Relaxed structures from a DFT study of Sn on Al's site at the threading screw (c-type) dislocation in AlN (P63mc)

They can include metastable forms and reference structures, such as a clean host or a free molecule. Learned potentials proposed many of the starting structures, and made any amorphous part.

The defect in the dipole's cell (Al335N336Sn, charge -2, net moment 1 μB), relaxed in r2SCAN:
672
Lattice="17.0646 -18.8737 2.4891 20.2065 18.8737 -2.4891 0 0 9.9566" pbc="T T T"
N 26.649 11.684 -1.401
N 15.894 14.309 -1.36
N 17.392 11.662 -1.333
N 20.469 11.689 -1.193
N 23.56 11.692 -1.22
N 18.922 14.405 -1.069
Al 14.237 9.895 -1.04
N 22.017 14.401 -1.018
Al 26.672 9.879 -0.863
Al 15.806 7.227 -0.834
Al 25.118 7.188 -0.753
Al 17.358 9.885 -0.769
Al 15.808 12.552 -0.829
Al 18.906 7.189 -0.655
Al 20.457 9.887 -0.65
Al 23.564 9.886 -0.684
Al 25.121 12.576 -0.656
N 20.458 17.105 -0.737
Al 17.351 4.507 -0.568
Al 22.014 7.185 -0.629
Al 18.901 12.587 -0.611
Al 22.01 12.582 -0.554
Al 20.46 4.494 -0.485
Al 23.578 4.482 -0.549
Al 17.329 15.266 -0.465
Al 20.451 15.274 -0.346
N 34.368 1.828 -0.158
N 4.913 4.502 -0.087
Al 1.798 0.882 0.138
Al 4.897 0.881 0.121
N 7.978 4.609 0.105
Al 26.522 -0.965 0.17
Al 14.112 -0.916 0.196
Al 35.95 0.879 0.214
N 9.335 2.073 0.186
Al 7.942 0.927 0.27
N 31.144 1.807 0.26
N 32.85 4.525 0.274
Al 32.796 0.839 0.406
N 9.594 7.196 0.396
Al 15.765 -3.575 0.493
Al 6.453 3.594 0.499
N 11.148 9.873 0.521
N 11.068 -4.498 0.614
Al 29.619 -1.544 0.631
N 11.159 4.501 0.588
Al 11.067 1.505 0.678
N 29.72 4.524 0.694
N 12.711 7.201 0.749
Al 26.589 -6.377 0.845
Al 28.056 -3.85 0.836
Al 12.664 -3.522 0.832
Al 7.977 6.346 0.81
Al 9.449 3.773 0.891
N 28.19 7.2 0.886
N 14.264 9.895 0.861
N 31.4 -1.95 1.039
N 12.875 1.964 1.038
Al 31.321 3.567 0.982
N 26.637 9.88 1.036
N 7.984 -4.485 1.076
N 28.145 1.82 1.122
N 26.605 4.512 1.094
N 14.283 4.555 1.089
N 15.821 7.21 1.067
N 25.082 7.194 1.144
N 17.376 9.888 1.129
N 15.843 12.573 1.062
Al 11.133 -6.282 1.195
Al 29.735 -6.313 1.243
N 9.565 -1.737 1.246
Al 11.121 6.308 1.161
N 18.908 7.178 1.245
N 23.547 9.895 1.217
N 25.099 12.595 1.246
Al 9.575 -8.989 1.336
N 17.347 4.474 1.332
Al 29.782 6.29 1.302
N 21.999 7.182 1.272
Al 12.678 9.006 1.299
N 20.46 9.891 1.25
N 18.925 12.604 1.289
N 22.01 12.599 1.345
N 4.909 -4.477 1.371
N 20.445 4.47 1.417
N 23.541 4.474 1.354
Al 14.232 11.708 1.441
N 17.379 15.318 1.426
Al 31.344 -3.685 1.536
Al 9.567 -3.619 1.532
N 25.08 1.77 1.512
Al 28.197 3.636 1.53
Al 28.224 8.981 1.479
Al 8.019 -6.301 1.569
N 6.435 -1.776 1.554
N 15.768 1.751 1.57
N 21.985 1.768 1.643
Al 12.707 3.687 1.556
Al 26.66 6.301 1.632
Al 14.24 6.351 1.565
Al 15.791 9.015 1.609
N 20.47 15.3 1.551
N 3.358 -1.772 1.706
N 34.38 -1.754 1.737
N 18.878 1.769 1.651
Al 25.107 8.981 1.723
Al 26.656 11.649 1.682
Al 17.351 11.688 1.746
Al 15.749 14.41 1.718
Al 29.585 0.958 1.809
Al 17.338 6.301 1.803
Al 23.558 6.286 1.846
Al 18.9 8.987 1.797
Al 22.005 8.985 1.835
Al 6.471 -3.611 1.94
N 23.462 -0.937 1.949
Al 15.775 3.612 1.905
Al 25.115 3.596 1.919
Al 20.45 6.289 1.901
Al 20.451 11.687 1.883
Al 23.559 11.68 1.858
N 17.289 -0.927 1.978
N 20.395 -0.924 1.95
N 26.414 -0.941 2.013
N 1.799 0.923 2.038
N 4.904 0.929 2.026
Al 18.885 14.388 2.009
Al 3.359 -3.603 2.108
N 14.088 -0.973 2.116
N 7.951 0.942 2.135
Al 26.613 0.88 2.137
N 35.946 0.928 2.107
Al 18.888 3.602 2.058
Al 22.002 3.595 2.061
Al 22.008 14.375 2.059
N 18.859 -3.612 2.244
N 21.964 -3.621 2.242
Al 7.88 -0.884 2.249
N 29.247 -0.768 2.203
Al 10.664 -0.704 2.22
Al 14.138 0.951 2.183
Al 17.317 0.914 2.323
Al 20.434 0.909 2.339
Al 23.547 0.901 2.298
N 32.748 0.959 2.3
Al 20.468 17.068 2.333
N 18.87 -14.376 2.368
N 20.419 -6.301 2.426
N 15.747 -3.614 2.388
N 25.069 -3.642 2.362
Al 1.796 -0.913 2.424
Al 4.893 -0.913 2.369
N 10.98 1.011 2.446
N 6.473 3.619 2.405
N 15.753 -14.367 2.482
N 17.318 -11.684 2.544
N 20.424 -11.683 2.5
N 18.87 -8.991 2.528
N 21.973 -8.988 2.548
N 17.314 -6.297 2.493
N 23.528 -6.32 2.504
Al 32.716 -0.997 2.505
Al 35.935 -0.92 2.459
N 23.518 -11.656 2.608
Al 18.855 -1.78 2.646
Al 21.943 -1.788 2.641
N 14.209 -11.667 2.729
N 15.768 -8.996 2.65
N 25.09 -9.013 2.717
N 26.628 -6.353 2.744
N 14.208 -6.333 2.701
N 12.636 -3.676 2.737
N 28.153 -3.728 2.677
Al 15.735 -1.764 2.723
Al 24.975 -1.801 2.724
Al 3.348 1.777 2.712
N 8.022 6.324 2.71
Al 27.921 -1.863 2.788
Al 6.434 1.784 2.798
N 9.553 3.699 2.751
Al 17.317 -15.299 2.928
Al 20.419 -15.299 2.887
N 12.648 -8.985 2.908
Al 20.418 -4.482 2.893
Al 34.379 1.742 2.893
N 31.318 3.719 2.868
N 11.087 -11.668 3.027
Al 17.322 -4.477 2.962
Al 23.516 -4.497 2.954
Al 4.905 4.482 2.989
Al 14.215 -15.302 3.121
Al 18.874 -12.601 3.06
Al 21.967 -12.592 3.094
Al 20.423 -9.891 3.114
Al 18.876 -7.186 3.07
Al 21.967 -7.184 3.082
N 11.087 -6.298 3.096
N 29.759 -6.314 3.14
Al 9.493 1.856 3.061
N 11.161 6.281 3.062
Al 15.776 -12.597 3.176
Al 17.332 -9.899 3.164
Al 23.509 -9.877 3.218
N 9.539 -8.985 3.235
Al 15.789 -7.202 3.204
Al 25.06 -7.208 3.248
Al 14.24 -4.534 3.182
Al 26.601 -4.535 3.213
Al 7.975 4.524 3.237
N 29.742 6.308 3.203
N 12.714 8.978 3.2
Al 12.723 -1.954 3.32
Al 32.911 4.543 3.326
N 14.272 11.691 3.341
Al 12.678 -12.58 3.426
Al 14.233 -9.887 3.352
N 9.428 -3.723 3.4
N 31.363 -3.72 3.356
Al 31.422 1.971 3.439
N 28.097 3.716 3.418
N 28.196 8.992 3.379
Al 26.631 -9.881 3.46
Al 12.681 -7.199 3.494
N 7.962 -6.328 3.47
N 12.674 3.531 3.453
N 14.253 6.277 3.46
N 26.616 6.325 3.533
Al 9.566 7.197 3.466
N 15.813 8.984 3.508
Al 11.127 -9.893 3.647
Al 28.182 -7.193 3.551
N 29.689 1.373 3.619
N 25.087 8.992 3.623
Al 11.128 9.901 3.599
N 17.383 11.682 3.641
N 26.642 11.67 3.583
N 15.865 14.406 3.621
Al 11.103 -4.513 3.682
Al 29.763 -4.475 3.676
Al 11.077 4.505 3.686
N 17.352 6.271 3.702
N 23.54 6.274 3.749
N 18.913 8.974 3.696
N 22.004 8.981 3.737
N 6.436 -3.576 3.85
N 10.963 -1.365 3.811
N 15.789 3.566 3.796
N 25.077 3.572 3.828
Al 29.767 4.498 3.767
N 20.449 6.271 3.801
Al 12.668 7.203 3.838
N 20.468 11.689 3.785
N 23.558 11.696 3.759
Al 9.57 -7.209 3.855
Al 14.23 9.91 3.937
N 18.934 14.4 3.912
N 3.352 -3.574 4.007
N 26.583 0.856 4.009
N 18.888 3.574 3.957
N 21.986 3.57 3.961
Al 28.221 7.195 3.957
N 22.027 14.401 3.961
N 7.908 -0.867 4.094
N 14.129 0.87 4.097
Al 14.204 4.497 4.143
Al 15.781 7.203 4.143
Al 26.665 9.872 4.119
Al 15.8 12.601 4.112
Al 7.971 -4.596 4.193
Al 9.289 -2.055 4.222
N 17.309 0.879 4.216
N 20.426 0.88 4.239
N 23.525 0.871 4.2
Al 28.034 1.986 4.151
Al 26.629 4.562 4.207
Al 25.099 7.207 4.228
Al 17.345 9.892 4.203
N 20.521 17.106 4.236
Sn 30.184 -1.009 4.348
N 1.82 -0.877 4.32
N 4.892 -0.878 4.266
N 36.015 -0.866 4.342
Al 12.469 1.775 4.255
Al 18.892 7.19 4.32
Al 22.002 7.189 4.35
Al 20.451 9.887 4.328
Al 23.557 9.892 4.296
Al 25.121 12.579 4.323
Al 4.906 -4.506 4.45
N 32.977 -0.719 4.365
Al 17.32 4.499 4.407
Al 23.553 4.491 4.432
Al 18.901 12.586 4.369
Al 22.01 12.584 4.425
N 18.881 -1.811 4.545
N 21.979 -1.817 4.541
Al 20.442 4.495 4.493
Al 17.366 15.296 4.499
N 15.801 -1.821 4.617
N 25.083 -1.825 4.624
N 3.384 1.808 4.612
Al 15.713 1.809 4.591
Al 25.106 1.791 4.615
Al 20.467 15.276 4.627
N 28.153 -1.919 4.677
Al 6.438 -1.81 4.692
N 6.519 1.806 4.698
Al 18.869 1.809 4.72
Al 21.993 1.802 4.72
N 17.316 -15.265 4.826
N 20.427 -15.266 4.787
N 20.428 -4.504 4.793
Al 3.358 -1.811 4.79
Al 34.398 -1.77 4.777
N 34.461 1.866 4.788
N 17.325 -4.506 4.861
N 23.543 -4.516 4.856
N 9.699 1.854 4.919
N 4.938 4.494 4.891
N 14.2 -15.262 5.012
N 18.877 -12.582 4.96
N 21.983 -12.576 4.995
N 20.43 -9.889 5.015
N 18.877 -7.197 4.97
N 21.984 -7.196 4.983
Al 20.435 -0.883 5.031
Al 23.535 -0.883 5.045
N 15.765 -12.574 5.075
N 17.328 -9.896 5.063
N 23.536 -9.883 5.116
N 15.786 -7.224 5.103
N 25.096 -7.215 5.145
N 14.265 -4.612 5.078
N 26.664 -4.537 5.104
Al 17.345 -0.878 5.051
Al 26.69 -0.917 5.08
Al 1.82 0.881 5.115
Al 4.935 0.878 5.109
N 8.055 4.51 5.127
Al 17.3 -17.101 5.24
N 12.915 -2.073 5.151
Al 14.307 -0.922 5.224
Al 8.128 0.921 5.199
Al 35.99 0.881 5.182
N 32.906 4.608 5.226
N 12.664 -12.527 5.318
N 14.214 -9.872 5.25
Al 18.886 -3.577 5.324
Al 21.986 -3.584 5.318
N 31.514 2.05 5.284
Al 18.872 -14.4 5.446
N 26.666 -9.892 5.358
N 12.651 -7.202 5.396
N 28.234 -7.2 5.447
Al 25.09 -3.592 5.445
Al 32.955 0.904 5.388
N 9.607 7.184 5.364
N 11.096 -9.882 5.547
Al 20.431 -6.279 5.505
Al 15.791 -3.591 5.454
Al 6.477 3.577 5.493
N 11.15 9.864 5.497
Al 15.771 -14.402 5.558
Al 17.333 -11.699 5.621
Al 20.424 -11.691 5.579
Al 18.882 -8.987 5.605
Al 21.974 -8.98 5.629
Al 17.34 -6.284 5.568
Al 23.532 -6.286 5.588
N 11.092 -4.502 5.579
N 29.831 -4.443 5.598
N 11.179 4.5 5.579
Al 23.512 -11.674 5.696
Al 15.798 -9 5.731
Al 11.19 -1.492 5.657
N 29.745 4.513 5.676
N 12.707 7.188 5.735
Al 14.243 -11.671 5.805
Al 25.079 -8.991 5.796
N 9.542 -7.198 5.755
Al 14.269 -6.345 5.795
Al 26.636 -6.299 5.814
Al 28.19 -3.538 5.756
Al 29.829 1.373 5.809
Al 9.581 3.531 5.81
Al 8.017 6.291 5.78
N 14.264 9.879 5.836
Al 12.801 -3.768 5.866
N 28.19 7.21 5.858
Al 12.682 -8.994 5.986
N 9.384 -1.96 6.033
N 28.037 1.925 5.989
Al 31.432 3.726 6.014
N 14.272 4.489 6.026
N 15.815 7.188 6.038
N 26.648 9.901 6.019
N 15.862 12.525 6.009
Al 11.129 -11.681 6.11
N 7.974 -4.551 6.097
N 26.615 4.539 6.108
N 25.084 7.206 6.127
N 17.379 9.869 6.101
Al 11.132 -6.301 6.161
Al 29.75 -6.236 6.2
N 12.689 1.745 6.194
Al 11.118 6.288 6.151
N 18.91 7.174 6.221
N 20.463 9.889 6.229
N 23.55 9.902 6.196
N 25.11 12.607 6.222
Al 9.576 -8.994 6.312
N 4.912 -4.472 6.35
N 17.348 4.477 6.31
N 23.549 4.468 6.333
Al 29.782 6.301 6.268
N 22.002 7.181 6.251
Al 12.679 8.993 6.277
N 18.927 12.596 6.271
N 22.016 12.601 6.324
N 20.451 4.469 6.395
Al 14.241 11.683 6.412
N 17.387 15.311 6.4
N 25.116 1.735 6.521
N 15.817 1.778 6.495
Al 12.685 3.627 6.484
Al 14.235 6.307 6.519
Al 28.23 8.992 6.457
N 20.479 15.302 6.526
Al 8.014 -6.342 6.572
Al 9.549 -3.678 6.554
Al 31.394 -3.521 6.594
N 6.492 -1.747 6.588
N 18.897 1.771 6.622
N 22.003 1.763 6.624
Al 28.203 3.649 6.56
Al 26.663 6.323 6.625
Al 15.791 8.996 6.581
N 3.392 -1.768 6.691
N 34.574 -1.748 6.672
Al 25.114 8.996 6.704
Al 17.364 11.657 6.724
Al 26.679 11.683 6.66
Al 15.848 14.277 6.725
Al 17.34 6.299 6.78
Al 23.564 6.285 6.825
Al 18.905 8.979 6.774
Al 22.01 8.986 6.814
Al 23.568 11.688 6.836
Al 6.48 -3.606 6.92
N 31.644 -1.718 6.915
N 20.437 -0.925 6.93
N 23.549 -0.937 6.937
Al 15.782 3.615 6.882
Al 25.127 3.584 6.896
Al 20.454 6.287 6.879
Al 20.459 11.684 6.863
N 26.752 -1.014 7.006
N 17.341 -0.927 6.956
N 1.832 0.927 7.017
N 4.951 0.93 7.004
Al 18.895 3.603 7.033
Al 22.01 3.592 7.041
Al 18.902 14.383 6.987
Al 22.019 14.378 7.037
N 17.336 -17.057 7.14
Al 3.369 -3.6 7.089
N 14.303 -0.934 7.087
Al 26.734 0.892 7.119
N 35.998 0.941 7.094
N 8.156 0.976 7.12
N 18.879 -3.611 7.224
N 21.986 -3.621 7.217
Al 8.121 -0.946 7.19
Al 11.567 0.739 7.173
Al 14.362 0.894 7.194
N 18.885 -14.375 7.346
N 25.098 -3.644 7.337
Al 30.323 -0.541 7.275
Al 17.356 0.915 7.296
Al 20.453 0.909 7.318
Al 23.572 0.901 7.289
N 32.923 1.015 7.281
Al 20.482 17.063 7.324
N 20.429 -6.302 7.405
N 15.772 -3.616 7.36
N 11.285 -0.978 7.407
Al 1.841 -0.909 7.405
Al 4.942 -0.91 7.351
Al 36.05 -0.907 7.441
Al 33.135 -0.822 7.421
N 6.494 3.614 7.388
N 15.778 -14.35 7.457
N 17.329 -11.678 7.521
N 20.436 -11.687 7.479
N 18.878 -8.99 7.506
N 21.984 -8.995 7.527
N 17.325 -6.299 7.469
N 23.539 -6.315 7.486
N 23.543 -11.686 7.591
N 15.777 -8.986 7.63
Al 18.891 -1.78 7.628
Al 21.993 -1.788 7.615
N 14.228 -11.639 7.704
N 25.096 -9.017 7.692
N 26.647 -6.36 7.701
N 14.225 -6.319 7.696
N 12.695 -3.688 7.725
N 28.213 -3.696 7.671
Al 15.812 -1.78 7.743
Al 25.119 -1.79 7.656
N 29.823 1.185 7.728
Al 3.379 1.78 7.687
Al 6.506 1.766 7.733
N 9.608 3.68 7.716
N 8.033 6.329 7.672
Al 17.331 -15.295 7.903
Al 20.435 -15.3 7.864
N 12.651 -8.974 7.886
Al 17.338 -4.482 7.937
Al 20.434 -4.481 7.871
Al 23.534 -4.488 7.938
Al 34.453 1.814 7.898
N 31.354 3.715 7.901
Al 18.883 -12.599 8.038
N 11.096 -11.655 8.012
Al 18.884 -7.186 8.048
Al 12.755 -1.841 8.022
Al 4.917 4.474 7.97
Al 14.242 -15.273 8.08
Al 21.979 -12.6 8.075
Al 17.339 -9.894 8.143
Al 20.429 -9.894 8.093
Al 21.977 -7.187 8.061
N 11.091 -6.271 8.062
N 29.77 -6.338 8.096
Al 26.622 -4.545 8.147
N 11.164 6.297 8.053
Al 15.788 -12.584 8.151
Al 23.522 -9.894 8.193
N 9.542 -8.966 8.214
Al 15.8 -7.195 8.191
Al 25.073 -7.211 8.217
Al 14.27 -4.516 8.209
Al 8.003 4.534 8.166
N 29.744 6.304 8.167
N 12.716 8.978 8.178
Al 14.242 -9.869 8.332
Al 28.162 -1.964 8.255
Al 31.379 1.89 8.296
Al 9.517 1.959 8.308
Al 32.936 4.54 8.342
N 14.276 11.666 8.317
Al 12.709 -12.533 8.409
Al 26.633 -9.895 8.434
N 12.825 3.727 8.355
N 14.295 6.329 8.42
Al 9.566 7.193 8.45
N 28.199 8.988 8.357
Al 12.684 -7.187 8.468
Al 28.185 -7.207 8.521
N 8.001 -6.269 8.467
N 31.419 -3.818 8.471
N 9.579 -3.518 8.452
N 28.201 3.573 8.453
N 26.645 6.287 8.519
N 15.828 8.991 8.483
Al 11.128 -9.878 8.628
Al 11.147 4.514 8.644
N 25.099 8.984 8.601
Al 11.121 9.876 8.579
Al 29.764 -4.553 8.667
Al 11.175 -4.492 8.677
N 17.366 6.277 8.683
N 23.553 6.266 8.725
N 18.923 8.97 8.675
N 22.01 8.978 8.714
Al 9.586 -7.188 8.846
N 6.465 -3.561 8.811
N 29.807 -1.288 8.797
N 11.283 1.382 8.779
N 15.821 3.578 8.792
N 25.102 3.553 8.79
Al 29.799 4.51 8.758
N 20.461 6.269 8.779
Al 12.684 7.21 8.805
N 18.909 3.573 8.933
N 22.004 3.568 8.94
Al 28.23 7.19 8.943
N 3.368 -3.572 8.988
N 26.721 0.824 9.024
N 14.341 0.873 9.042
Al 31.551 -2.008 9.066
N 8.126 -0.864 9.106
Al 28.416 1.755 9.124
Al 14.284 4.6 9.142
Al 8.051 -4.487 9.151
N 4.945 -0.876 9.243
N 17.364 0.88 9.196
N 20.451 0.879 9.217
N 23.562 0.869 9.183
Al 12.96 2.061 9.181
Al 26.683 4.488 9.164
Al 9.784 -1.768 9.271
N 1.833 -0.879 9.304
N 36.018 -0.875 9.342
N 33.017 -0.797 9.271
Al 4.934 -4.494 9.426
N 25.012 -1.857 9.541
N 18.85 -1.81 9.527
N 21.949 -1.823 9.51
Al 6.541 -1.803 9.607
N 15.719 -1.805 9.645
N 3.354 1.81 9.586
N 6.441 1.822 9.629
Al 15.817 1.814 9.63
Al 25.18 1.782 9.567
Al 18.905 1.81 9.706
Al 22.02 1.801 9.699
N 17.333 -15.255 9.805
N 20.442 -15.264 9.764
N 17.298 -4.497 9.84
N 20.412 -4.504 9.771
N 23.517 -4.525 9.837
Al 3.389 -1.808 9.762
Al 34.437 -1.798 9.802
N 18.879 -12.576 9.939
N 18.865 -7.192 9.949
N 12.538 -1.851 9.88
N 14.23 -15.224 9.984
N 21.986 -12.583 9.974
N 17.321 -9.883 10.042
N 20.425 -9.889 9.993
N 21.97 -7.2 9.959
N 26.562 -4.675 10.037
Al 17.305 -0.876 10.04
Al 20.415 -0.885 10.007
Al 23.501 -0.896 10.004
N 15.772 -12.559 10.052
N 23.526 -9.896 10.09
N 25.065 -7.258 10.116
N 15.761 -7.193 10.088
N 14.184 -4.51 10.1
N 27.868 -2.173 10.086
Al 17.336 -17.087 10.221
N 14.21 -9.864 10.231
N 12.67 -12.53 10.308
N 26.658 -9.903 10.336
Al 18.868 -3.576 10.301
Al 21.969 -3.585 10.297
Al 18.884 -14.395 10.424
N 12.636 -7.19 10.365
N 28.211 -7.237 10.427
Al 25.071 -3.614 10.411
Al 15.792 -14.378 10.537
N 11.094 -9.877 10.525
Al 20.422 -6.278 10.483
N 29.748 -4.572 10.547
Al 17.336 -11.687 10.6
Al 20.427 -11.692 10.556
Al 18.879 -8.983 10.584
Al 21.969 -8.983 10.604
Al 17.327 -6.275 10.551
Al 23.52 -6.296 10.559
Al 23.514 -11.681 10.665
Al 15.788 -8.981 10.71
N 9.544 -7.189 10.742
Al 14.247 -11.664 10.789
Al 25.064 -9.016 10.774
Al 14.227 -6.29 10.767
Al 12.679 -8.981 10.964
Al 11.129 -11.678 11.084
N 17.305 -17.06 12.122
